Calculated properties

When the formation of Mo(HCOO)(OH)Br2 from MoO2Br2 and HCHO via gas-phase addition is calculated with ωB97M-V//ωB97X-D3(BJ) (remark: not checked against measurements), the H(TS) − ΣH(isolated starting reactants) at 298 K for step 2 of 2 on the singlet path is 207.4 kJ mol⁻¹.

We ran ωB97M-V//ωB97X-D3(BJ) on the gas-phase ligand exchange Ru(C2H5)Cp(CO)2 + AlH3 → RuH(C2H5)(CO)2 + AlH2Cp (remark: not checked against measurements) and found that its H(TS) − ΣH(isolated starting reactants) at 298 K for step 1 of 2 on the singlet path is 45.9 kJ mol⁻¹.

When the gas-phase ligand exchange BCl3 + Al(N(CH3)2)3 → BCl2N(CH3)2 + Al(N(CH3)2)2Cl is calculated with ωB97M-V//ωB97X-D3(BJ) (remark: not checked against measurements), the H(TS) − ΣH(isolated starting reactants) at 298 K for step 2 of 2 on the singlet path is -176.6 kJ mol⁻¹.

We ran PBE0-D3(BJ)//ωB97X-D3(BJ) on the gas-phase oxidative addition of SiH2Cl2 to Rh(acac) to give Rh(SiH2Cl)(acac)Cl (acac: acetylacetonate) (remark: the same calculation in ωB97M-V missed its lab check on activation energies; a ground state's spin is unsure) and found that its H(TS) − ΣH(isolated starting reactants) at 298 K for step 2 of 2 on the singlet path is -153.3 kJ mol⁻¹.

When the gas-phase protolysis Si(CH3)3(N(CH3)2) + HI → SiI(CH3)3 + HN(CH3)2 is calculated with ωB97M-V//ωB97X-D3(BJ) (remark: this method missed its lab check on activation energies), the H(TS) − ΣH(isolated starting reactants) at 298 K for step 2 of 2 on the singlet path is 10.3 kJ mol⁻¹.

We ran PBE0-D3(BJ)//ωB97X-D3(BJ) on the bimolecular gas-phase exchange TiI4 + Al(C2H5)3 → Ti(C2H5)I3 + Al(C2H5)2I (remark: not checked against measurements) and found that its H(TS) − ΣH(isolated starting reactants) at 298 K for step 2 of 2 on the singlet path is -13.0 kJ mol⁻¹.

When the gas-phase ligand exchange Mo(CH2CHCH2)Cp(CO)2 + AlCl3 → MoCpCl(CO)2 + Al(CH2CHCH2)Cl2 is calculated with PW6B95-D3(BJ)//ωB97X-D3(BJ) (remark: not checked against measurements), the H(TS) − ΣH(isolated starting reactants) at 298 K for step 1 of 2 on the singlet path is 25.3 kJ mol⁻¹.

We ran ωB97M-V//ωB97X-D3(BJ) on the gas-phase ligand exchange Ni(CH2CHCH2)Cp + AlH3 → NiHCp + AlH2(CH2CHCH2) (remark: not checked against measurements; part of the path wasn't followed, so the barrier may be higher) and found that its H(TS) − H(separated reactants) at 298 K for triplet step 1 of 2 is -53.8 kJ mol⁻¹.

When the gas-phase ligand exchange TiI4 + Al(CH3)3 → Ti(CH3)I3 + Al(CH3)2I is calculated with ωB97M-V//ωB97X-D3(BJ) (remark: not checked against measurements; one step's saddle wasn't found in DFT), the H(TS) − ΣH(isolated starting reactants) at 298 K for step 1 of 2 on the singlet path is -1.5 kJ mol⁻¹.

We ran r2SCAN-D4//ωB97X-D3(BJ) on the bimolecular gas-phase exchange WF6 + BH3 → WHF5 + BH2F (remark: not checked against measurements) and found that its H(TS) − ΣH(isolated starting reactants) at 298 K for step 1 of 2 on the singlet path is 22.3 kJ mol⁻¹.

When the gas-phase reaction SiCl(CH3)3 + Si(NH2)4 → Si(CH3)3(NH2) + SiCl(NH2)3 (second reactant: a molecular model of an amino group; surface modeled: silicon nitride) is calculated with PW6B95-D3(BJ)//ωB97X-D3(BJ) (remark: not checked against measurements), the H(TS) − ΣH(isolated starting reactants) at 298 K for step 1 of 2 on the singlet path is 70.9 kJ mol⁻¹.

When the gas-phase silylation Pt(MeCp)(CH3)3 + SiH2Cl2 → Pt(SiHCl2)(MeCp)(CH3)2 + CH4 is calculated with PW6B95-D3(BJ)//ωB97X-D3(BJ) (remark: not checked against measurements; DFT didn't confirm the whole path; part of the path wasn't followed, so the barrier may be higher), the H(TS) − ΣH(isolated starting reactants) at 298 K for step 2 of 2 on the singlet path is 105.4 kJ mol⁻¹.

We ran PBE0-D3(BJ)//ωB97X-D3(BJ) on the gas-phase reaction TaBr5 + N2H4 → Ta(NH2NH)Br4 + HBr (remark: the same calculation in ωB97M-V missed its lab check on activation energies) and found that its H(TS) − ΣH(isolated starting reactants) at 298 K for step 1 of 2 on the singlet path is -34.0 kJ mol⁻¹.

When the bimolecular gas-phase exchange MoF6 + AlH(CH3)2 → MoHF5 + Al(CH3)2F is calculated with CCSD(T)//ωB97X-D3(BJ) (remark: not checked against measurements; its basis overbinds saddles with such heavy atoms, so the barrier is probably too low), the H(TS) − ΣH(isolated starting reactants) at 298 K for step 2 of 2 on the singlet path is -122.1 kJ mol⁻¹.

When the formation of W(NH2O)(OH)Cl2 from WO2Cl2 and NH3 via gas-phase addition is calculated with CCSD(T)//ωB97X-D3(BJ) (remark: not checked against measurements; DFT didn't confirm the whole path; part of the path wasn't followed, so the barrier may be higher; strong spin-orbit coupling is left out; its basis overbinds saddles with such heavy atoms, so the barrier is probably too low), the H(TS) − ΣH(isolated starting reactants) at 298 K for step 2 of 2 on the singlet path is 403.9 kJ mol⁻¹.

When the gas-phase oxidative addition Ir(acac)(CO) + CH4 → IrH(acac)(CH3)(CO) (acac: acetylacetonate) is calculated with ωB97M-V//ωB97X-D3(BJ) (remark: this method missed its lab check on activation energies), the H(TS) − ΣH(isolated starting reactants) at 298 K for step 2 of 2 on the singlet path is -83.6 kJ mol⁻¹.

We ran PW6B95-D3(BJ)//ωB97X-D3(BJ) on the insertion channel of the gas-phase SiH2 + RhCl3 reaction leading to Rh(SiH2Cl)Cl2 (remark: the same calculation in ωB97M-V missed its lab check on activation energies; a ground state's spin is unsure) and found that its H(TS) − ΣH(isolated starting reactants) at 298 K for step 2 of 2 on the singlet path is -407.2 kJ mol⁻¹.

We ran ωB97M-V//ωB97X-D3(BJ) on the gas-phase exchange reaction of nickel acetylacetonate, Ni(acac)2, with AlH3 yielding NiH(acac) and AlH2(acac) (acac: acetylacetonate) (remark: not checked against measurements; a ground state's spin is unsure) and found that its H(TS) − H(separated reactants) at 298 K for triplet step 2 of 2 is -146.9 kJ mol⁻¹.

We ran r2SCAN-D4//ωB97X-D3(BJ) on the gas-phase reaction Hf(CH3O)(MeCp)2(CH3) + Si(NH2)4 → Hf(MeCp)2(CH3)(NH2) + Si(NH2)3(OCH3) (second reactant: a molecular model of an amino group; surface modeled: silicon nitride) (remark: not checked against measurements) and found that its H(TS) − ΣH(isolated starting reactants) at 298 K for step 1 of 2 on the singlet path is 7.2 kJ mol⁻¹.

We ran r2SCAN-D4//ωB97X-D3(BJ) on the gas-phase ligand exchange Ru(MeCp)2 + AlH3 → RuH(MeCp) + AlH2(MeCp) (remark: not checked against measurements) and found that its H(TS) − ΣH(isolated starting reactants) at 298 K for step 1 of 2 on the singlet path is 54.0 kJ mol⁻¹.

When the gas-phase ligand exchange Rh(CH2CHCHCH2)Cp + AlCl3 → Rh(CH2CHCHCH2)Cl + AlCpCl2 is calculated with r2SCAN-D4//ωB97X-D3(BJ) (remark: not checked against measurements), the H(TS) − ΣH(isolated starting reactants) at 298 K for step 1 of 2 on the singlet path is -14.6 kJ mol⁻¹.

When the formation of Mo(BCl2O)ClF4 from MoOF4 and BCl3 via gas-phase addition is calculated with ωB97M-V//ωB97X-D3(BJ) (remark: not checked against measurements), the H(TS) − ΣH(isolated starting reactants) at 298 K for step 1 of 2 on the singlet path is 65.3 kJ mol⁻¹.

When the gas-phase oxidative addition RhCl(CO) + SiH2Cl2 → Rh(SiH2Cl)Cl2(CO) is calculated with ωB97M-V//ωB97X-D3(BJ) (remark: this method missed its lab check on activation energies; a lower saddle may exist), the H(TS) − ΣH(isolated starting reactants) at 298 K for step 1 of 2 on the singlet path is -25.7 kJ mol⁻¹.

When the bimolecular gas-phase exchange MoF5 + BH3 → MoHF4 + BH2F is calculated with ωB97M-V//ωB97X-D3(BJ) (remark: not checked against measurements), the transition-state enthalpy at 298 K (relative to the separated reactants, doublet path, step 2 of 2) is -59.3 kJ/mol.

When the bimolecular gas-phase exchange AlF3 + Zn(C2H5)2 → Al(C2H5)F2 + Zn(C2H5)F is calculated with ωB97M-V//ωB97X-D3(BJ) (remark: not checked against measurements; the saddle lies below the separated products; part of the path wasn't followed, so the barrier may be higher), the H(TS) − ΣH(isolated reactants) at 298 K for the singlet path is -92.8 kJ mol⁻¹.

When the gas-phase ligand exchange Rh(CH2CHCHCH2)Cp + AlH3 → RhH(CH2CHCHCH2) + AlH2Cp is calculated with PBE0-D3(BJ)//ωB97X-D3(BJ) (remark: not checked against measurements; one step's saddle wasn't found in DFT), the H(TS) − ΣH(isolated starting reactants) at 298 K for step 1 of 2 on the singlet path is 8.1 kJ mol⁻¹.

We ran PW6B95-D3(BJ)//ωB97X-D3(BJ) on the gas-phase ligand exchange Ir(acac)(CO)2 + SiH3N(CH3)2 → Ir(N(CH3)2)(CO)2 + SiH3OC(CH3)(CHC(CH3)(O)) (acac: acetylacetonate) (remark: not checked against measurements; a far lower saddle may exist) and found that its H(TS) − ΣH(isolated starting reactants) at 298 K for step 2 of 2 on the singlet path is 74.4 kJ mol⁻¹.

We ran PW6B95-D3(BJ)//ωB97X-D3(BJ) on the gas-phase reaction WCl5 + N2H4 → W(NH2NH)Cl4 + HCl (remark: the same calculation in ωB97M-V missed its lab check on activation energies; a lower saddle may exist; a far lower saddle may exist; strong spin-orbit coupling is left out) and found that its transition-state enthalpy at 298 K (relative to the separated reactants, doublet path, step 1 of 2) is -37.6 kJ/mol.

When the gas-phase reaction HfCpCl3 + HOSiH2OSiH2OH → Hf(OSiH2OSiH2OH)Cl3 + CpH (path: direct proton transfer from the second OH; second reactant: a molecular model of a pair of neighbouring silanols; surface modeled: silica) is calculated with PW6B95-D3(BJ)//ωB97X-D3(BJ) (remark: not checked against measurements), the H(TS) − ΣH(isolated starting reactants) at 298 K for step 1 of 2 on the singlet path is 25.8 kJ mol⁻¹.

We ran ωB97M-V//ωB97X-D3(BJ) on the bimolecular gas-phase exchange Rh(CH2CHCH2)(CO)2 + AlH3 → RhH(CO)2 + AlH2(CH2CHCH2) (remark: not checked against measurements) and found that its H(TS) − ΣH(isolated starting reactants) at 298 K for step 1 of 2 on the singlet path is -68.2 kJ mol⁻¹.

We ran r2SCAN-D4//ωB97X-D3(BJ) on the bimolecular gas-phase exchange TaCl5 + Al(C2H5)3 → Ta(C2H5)Cl4 + Al(C2H5)2Cl (remark: not checked against measurements) and found that its H(TS) − ΣH(isolated starting reactants) at 298 K for step 2 of 2 on the singlet path is -59.4 kJ mol⁻¹.

We ran ωB97M-V//ωB97X-D3(BJ) on the formation of Mo(NH2O)(OH)Cl2 from MoO2Cl2 and NH3 via gas-phase addition (remark: not checked against measurements; spin-contaminated; part of the path wasn't followed, so the barrier may be higher) and found that its H(TS) − ΣH(isolated starting reactants) at 298 K for step 2 of 2 on the singlet path is 295.1 kJ mol⁻¹.